First-principles data

r2SCAN+U+rVV10 and HSE06 run on CrSiF6·4H2O [P21/c] finished: wavenumber of the highest-lying longitudinal polar phonon = 3636 cm-1
r2SCAN meta-GGA run on CdAl4P4Se [R3m] finished: wavenumber of the highest-lying longitudinal polar phonon = 480 cm-1
r2SCAN+U and HSE06 run on MnAsO4·H2O [C2/c] finished: wavenumber of the highest-lying longitudinal polar phonon = 3332 cm-1
r2SCAN meta-GGA run on Ca2MgSe3 [Immm] finished: wavenumber of the highest-lying longitudinal polar phonon = 285 cm-1